Simulation summary

formula & functional & remark & rate per path of descending the step by a hop (25 °C) [s⁻¹] & rate per path of descending the step by a hop (100 °C) [s⁻¹] & rate per path of descending the step by a hop (250 °C) [s⁻¹] & rate per path of descending the step by a hop (400 °C) [s⁻¹] \\
\hline
a single Ta adatom at a close-packed step of Nb(110) & transition-state theory on RPBE with PBEsol's prefactor & the same calculation in r2SCAN+rVV10 missed its lab check on barriers; the slab's magnetism may be an artefact & 1.6e-17 & 1.1e-11 & 4.9e-05 & 0.24 \\